compound  space group  case  theory  remark  result
isolated Cu adatom on 2 ML of pseudomorphic Ta on Mo(110)  -  -  transition-state theory on r2SCAN+rVV10  not checked against measurements; the added element's arrangement is assumed  adatom hop rate per path along the easy diffusion direction at 25 °C 1.2e+07 s⁻¹; adatom hop rate per path along the easy diffusion direction at 100 °C 1.2e+08 s⁻¹; adatom hop rate per path along the easy diffusion direction at 250 °C 1.7e+09 s⁻¹; adatom hop rate per path along the easy diffusion direction at 400 °C 7.5e+09 s⁻¹
bimolecular surface step ScCl2(ad) + Al(CH3CH(CH2)CH3)3Cl(ad) → Sc(CH3CH(CH2)CH3)Cl2(ad) + Al(CH3CH(CH2)CH3)2Cl(ad) on the Al/Sc-terminated (111) facet of Al3Sc  -  -  RPBE//rev-vdW-DF2  the saddle is only one stage's, and another may be higher; DFT didn't follow the whole path  E_a relative to separately adsorbed reactants 0.40 eV
amorphous Al2O3 surface with an OH density of 7.2 nm⁻²  -  trimethylgallium adsorbed on a full inhibitor layer of (dimethylamino)trimethylsilane (bound by SiMe3(NMe2) + H* → SiC3H9* + C2H7N; 2.7 per nm²), less one molecule per cell,, lateral cell area: 1.11 nm²  transition-state theory on HSE06-D3(BJ)//r2SCAN+rVV10  not checked against measurements; one patch of a glass that a learned potential made; the slab has a lower form; with estimated vibrations  k_B T² d ln k_des/dT for molecular desorption at 250 °C 1.28 eV; base-10 logarithm of the rate constant for desorption of the intact molecule in s⁻¹ at 150 °C 4.5; base-10 logarithm of the rate constant for desorption of the intact molecule in s⁻¹ at 250 °C 7.4; base-10 logarithm of the rate constant for desorption of the intact molecule in s⁻¹ at 350 °C 9.4
orthorhombic TiSi2  Fddd  C54 phase, b < a < c, (001)[010] shear, all other stress components relaxed  RPBE  -  shear component of the Cauchy stress at an imposed shear strain of 1.4% 1.50 GPa; shear component of the Cauchy stress at an imposed shear strain of 3.5% 3.70 GPa; shear component of the Cauchy stress at an imposed shear strain of 7% 7.19 GPa; shear component of the Cauchy stress at an imposed shear strain of 10.5% 10.5 GPa; shear component of the Cauchy stress at an imposed shear strain of 14% 13.7 GPa; shear component of the Cauchy stress at an imposed shear strain of 17.5% 16.4 GPa
amorphous mixed oxide of indium, gallium and zinc in the atomic proportions 1:1:2  -  O atom (of a hydroxyl; neighbours Ga at 1.85 Å (which has 4 O), In at 2.36 Å (4 O), In at 2.44 Å (5 O); H at 0.984 Å; 0.98 Å from the defect) at interstitial H (charge -1; as a hydroxyl; nearest metals Ga at 2.4 Å, In at 2.7 Å, In at 2.8 Å, Zn at 3.0 Å and In at 3.0 Å)  r2SCAN ΔSCF  a learned potential made the glass; it may ionize in a larger cell; metals trap two of the electrons, and in HSE06 such forms are almost never as stable as charge +1; includes a lasting rearrangement of the glass; without the cell's charged background, about 0.2 eV higher per unit of positive charge  O 1s BE shift vs. mean O BE of the defect-free film 0.96 eV
wet-chemical oxidation of the Ge-H bond in a Ge(SiH3)2(OH)-H cluster representing SiGe by aqueous HO2⁻  -  3 additional explicit water molecules, 1 M etchant, stepwise oxidation  r2SCAN-D4/SMD//B3LYP-D4  this method missed its lab check; the change with temperature is unreliable; ωB97M-V's barriers for Ge and SiGe are far above those from measured etch rates  log10 of the Eyring rate constant per bond (s⁻¹) at 80 °C and 1 M etchant 0.8
4H phase of LaGaO3  -  stress σ = 0  LDA  not checked against measurements; the 4H hexagonal cell's phonons weren't tested  excess energy over the perovskite form 441.2 meV per formula unit
single-layer BN stacked on polar single-layer CuInP2Se6  -  √7×√7 on 1×1 cells, rotated by 19°, the polar layer strained to fit, as the polar layer's dipole switches from away from BN to toward it  HSE06 on r2SCAN+rVV10 geometries  not checked against measurements  ΔVBO (BN VBM − polar-layer VBM) -0.360 eV; CBO change (BN minus polar layer) -0.457 eV; relative electrostatic potential shift ΔV_avg (BN atomic-site average minus polar-layer atomic-site average) 0.392 V
reaction 2 RhAl(s) + [RhCl3]2(g) → 4 Rh(s) + [AlCl3]2(g)  -  -  r2SCAN+rVV10//rev-vdW-DF2  this method missed its lab check, putting depositions too far uphill  reaction energy (electronic) -6.32 eV; reaction free energy at 200 °C with each gas at 1 bar -6.14 eV; reaction free energy at 300 °C with each gas at 1 bar -6.11 eV; reaction free energy at 400 °C with each gas at 1 bar -6.08 eV
beta-Si3N4  P63/m  Ge on Si's site next to P on Si's site, charge +1  r²SCAN  -  atoms-in-molecules (AIM) charge of one nitrogen atom 0.8 Å from the defect's center -2.08 e; atoms-in-molecules (AIM) charge of one nitrogen atom 2.1 Å from the defect's center -2.25 e; atoms-in-molecules (AIM) charge of one nitrogen atom 2.2 Å from the defect's center -2.10 e; average Bader charge of 2 Si atoms 2.6 Å from the defect center 3.11 e; N QTAIM charge (single atom, 2.7 Å from the defect centre, lower-valued of 2 site types there) -2.27 e; Bader charge on a single N atom at 2.7 Å from the defect centre, the higher of 2 distinct values there -2.09 e
clean (-111)-oriented slab of monoclinic ZrO2  -  reaction Zr(HCOO)3* + HCOOH(g) → Zr(HCOO)4* + H* (on O) at a top Zr atom (originally bonded to 6 O), lateral cell area of 1.33 nm²  HSE06-D3(BJ)//r2SCAN+rVV10  not checked against measurements; a state may be metastable  ΔE_uptake of the ligand -1.07 eV
protolytic elimination of H2 from AlH(CH3)2 + N2H4 to form Al(NH2NH)(CH3)2 in the gas phase  -  -  transition-state theory with Eckart tunneling on ωB97M-V//ωB97X-D3(BJ)  this method missed its lab check on rates  base-10 logarithm of the limiting high-pressure rate constant k_∞ in cm³ molecule⁻¹ s⁻¹ at 100 °C -14.9; base-10 logarithm of the limiting high-pressure rate constant k_∞ in cm³ molecule⁻¹ s⁻¹ at 200 °C -14.7; base-10 logarithm of the limiting high-pressure rate constant k_∞ in cm³ molecule⁻¹ s⁻¹ at 300 °C -14.6; base-10 logarithm of the limiting high-pressure rate constant k_∞ in cm³ molecule⁻¹ s⁻¹ at 400 °C -14.4